Computed values

compound & symmetry & case & method & remark & result & experiment \\
\hline
Na$_{5}$LiAl$_{2}$F$_{12}$ (sodium lithium aluminum fluoride) & R3 & - & r2SCAN meta-GGA & - & hydrostatic charge constant (d$_{h}$) 13.4 pC/N; lowest eigenvalue of the piezoelectric strain tensor d$_{3jk}$ (field along polar axis 3) -6.5 pC/N; maximum shear piezoelectric coefficient 25.6 pC/N; max. thickness-shear k² 14.2 % & - \\
CaV$_{4}$O$_{11}$ (calcium vanadium oxide) & Cmcm & - & r2SCAN meta-GGA & - & G 20 GPa; Young's modulus (Y) 50 GPa & - \\
Ga$_{2}$Sb$_{4}$SiZn & I$\bar{4}$2m & temperature: 300 & Boltzmann equation in PET-MAD, on a structure that the potential relaxed and DFT didn't & - & MLIP-BTE ratio of four-phonon to total scattering for heat-conducting modes at T = 300 K 13.7 %; MLIP-BTE mean free path Λ$_{50}$ at 50% thermal conductivity accumulation at 300 K 876.9 nm; 300 K lattice thermal conductivity (LTC) along a from the Peierls–Boltzmann equation using a machine-learned potential 30.51 W m-1 K-1; lattice contribution to the thermal conductivity along b at 300 K (Boltzmann transport, ML interatomic potential) 30.51 W m-1 K-1; MLIP-based BTE lattice thermal conductivity along c at 300 K 29.69 W m-1 K-1 & - \\
Cu$_{2}$HfSe$_{3}$ (copper hafnium selenide) & C2/m & - & r2SCAN+rVV10 & - & ρ 7.35 g/cm³; formation energy with respect to competing phases -1 meV/atom; cohesive energy of the solid 4.69 eV per atom & - \\
Ta2W3Si10 & C2/m & - & r2SCAN meta-GGA & - & K$_{0}$ 217 GPa & - \\
Zn$_{3}$Ga$_{3}$N$_{5}$ (zinc gallium nitride) & P2/m & - & HSE06 hybrid DFT & - & calculated band-gap energy 1.13 eV & - \\
As$_{3}$B$_{21}$BeSi$_{3}$ & P1 & (141) facet & r2SCAN+rVV10 & may be polar & γ$_{surf}$ 2.63 J m⁻² & - \\
Li-Rh-Ir compound Li$_{2}$RhIr & P$\bar{6}$m2 & - & r2SCAN+rVV10 & - & ΔE$_{f}$ -0.17 eV per atom & - \\
La$_{3}$S$_{4}$ (lanthanum sulfide) & I$\bar{4}$3d & - & r2SCAN meta-GGA & - & K$_{0}$ 79 GPa & bulk modulus = 74 GPa \\
HfTaC2 & R-3m & - & r2SCAN meta-GGA & - & width of the hyperbolic energy window 0.00 eV; C* 11; lightness L* 58; redness (a*) 9; CIE 1976 colour parameter b* -6; lowest principal plasma energy 6.35 eV & - \\
Sr$_{3}$Pd$_{2}$O$_{5}$ (strontium palladium oxide) & Immm & - & HSE06 with spin-orbit coupling where it matters, at 300 K & - & electron density-of-states effective mass (HSE06) 1.20 m0 & - \\
Suzuki-type Li6MgBr8 & Fm-3m & - & r2SCAN meta-GGA & - & atomic volume 22.1 Å³ per atom & - \\